According to r2SCAN+U, Ba₃Fe₂O₆ (I4/mmm, No. 139) has a bulk modulus B_0 of 105 GPa. At the r2SCAN+rVV10 level, Bi5Cu4S10 (C2/m) shows a bulk modulus B_0 of 54 GPa. At the r2SCAN meta-GGA level, Li₂PtIn (F-43m, No. 216) shows a bulk modulus B_0 of 81 GPa. At the r2SCAN meta-GGA level, Mg₁₇Zn₉MoO₂₇ (R3m, No. 160) shows a bulk modulus B_0 of 163 GPa. According to r2SCAN meta-GGA, keutschite (AgCu₂AsS₄) has a bulk modulus B_0 of 74 GPa. At the r2SCAN meta-GGA level, β-uranium disilicide (P6/mmm, No. 191) shows a bulk modulus B_0 of 104 GPa. According to r2SCAN meta-GGA, Cu7Ag (Pmmm) has a bulk modulus B_0 of 150 GPa. According to r2SCAN meta-GGA, KAgO (I4/mmm, No. 139) has a bulk modulus B_0 of 33 GPa. At the r2SCAN meta-GGA level, HfZr3C4 (Pm-3m) shows a bulk modulus B_0 of 234 GPa. According to r2SCAN meta-GGA, Bi₆MoO₁₂ (R-3, No. 148) has a bulk modulus B_0 of 69 GPa. At the r2SCAN meta-GGA level, Cu₅Au₄ (I4/mmm, No. 139) shows a bulk modulus B_0 of 157 GPa. At the r2SCAN meta-GGA level, Ca3Ni2O7 (Cmc21) shows a bulk modulus B_0 of 155 GPa. At the r2SCAN meta-GGA level, Ca2ScNbO6 (P21/c) shows a bulk modulus B_0 of 166 GPa. At the r2SCAN+U level, Sr₂GdCu₃O₇ (Pmmm, No. 47) shows a bulk modulus B_0 of 136 GPa. According to DFT (PBEsol), La₃₁Cr (Pm-3m, No. 221) has a bulk modulus B_0 of 28 GPa. According to r2SCAN+rVV10, thortveitite (scandium disilicate) (C2/m, No. 12) has a bulk modulus B_0 of 175 GPa. At the r2SCAN+rVV10 level, Nb₄CuSi (P4/mcc, No. 124) shows a bulk modulus B_0 of 197 GPa. At the r2SCAN meta-GGA level, Y3Fe2Si3 (Cmcm) shows a bulk modulus B_0 of 93 GPa. At the r2SCAN meta-GGA level, Cu₃AsS₄ (P-43m, No. 215) shows a bulk modulus B_0 of 23 GPa. According to r2SCAN meta-GGA, SrCaAl₄O₈ (Imm2, No. 44) has a bulk modulus B_0 of 97 GPa. At the r2SCAN+rVV10 level, Y₂Ni₂In (Cmmm, No. 65) shows a bulk modulus B_0 of 87 GPa. At the DFT (PBEsol) level, HfZr₄N₆ (Cmcm, No. 63) shows a bulk modulus B_0 of 241 GPa. At the r2SCAN+U level, iron pyroborate (P-1, No. 2) shows a bulk modulus B_0 of 130 GPa. At the r2SCAN meta-GGA level, Sr₂CuO₄ (I4/mmm, No. 139) shows a bulk modulus B_0 of 121 GPa.